| Formula | System | Functional | Remark | Ionization energy of occupied level 10, counted from the highest, degenerate levels grouped [eV] | Ionization energy of occupied level 11, counted from the highest, degenerate levels grouped [eV] | Ionization energy of occupied level 12, counted from the highest, degenerate levels grouped [eV] |
|---|---|---|---|---|---|---|
| gaseous SiMe(OH)3 | name: trihydroxy(methyl)silane | G0W0@ωB97X-D3(BJ)//ωB97X-D3(BJ) | not checked against measurements | 22.9 | 31.3 | 32.1 |